CsRbLa2O4 (P-6m2) (+3% biaxial strain in the (0001) plane) was studied in HSE06, where its theoretical band gap Eg equals 4.47 eV.

Within LDA, Ba2SrO3 (Immm) (-1.5% axial strain in the [010] direction) is found to have a theoretical direct band gap of 1.884 eV.

Mg3Mo2WRh6 (Cmmm) was studied in r2SCAN, where its ρ equals 10.02 g/cc, its average nearest-neighbour interatomic distance equals 2.670 Å, its unit-cell parameter a equals 4.053 Å, its cell length b equals 12.16 Å, its c-axis length equals 7.169 Å and its average distance from W to its 12 nearest neighbors equals 2.754 Å.

Within PET-OMAD-S (machine-learned potential), La2SbAs (R-3m) is found to have a volume per atom of 31.4 A^3/atom.

Pb3Sn2S2Se3 (R3m) (-1.5% biaxial strain in the (11-20) plane) was studied in r2SCAN, where its wavenumber of the lowest-lying optical phonon at the Brillouin zone centre (negative if imaginary) equals -37.62 1/cm.

Within r2SCAN, CdHgS2 (P3m1) is found to have an E_form of -0.53 eV atom⁻¹.

Within WC, ZrAuAl (F-43m) is found to have a harmonic mean of the directional hole effective masses of 0.250 m₀.

Pb3SnTe4 (R-3m) was studied in TPSSh, where its theoretical band gap Eg equals 0.97 eV.

LaSbAs2O8 (I-4) was studied in HSE06, where its E_form equals -1.81 eV atom⁻¹.

LuScTe2BrCl (Pmm2) ((001) biaxial strain, ε = -1.5%) was studied in HSE06+D3, where its theoretical band gap Eg equals 1.21 eV.

Ca4Bi6O13 (Amm2) (at p = 10 GPa) was studied in HSE06, where its d_max from O to its first coordination shell equals 2.434 Å and its volume strain εV equals -11.13 %.

Within PET-OMAD-S (machine-learned potential), Pb5C4Ge (Cm) (remark: without LO-TO splitting) is found to have a maximum zone-center phonon frequency (no LO-TO splitting) of 511 1/cm.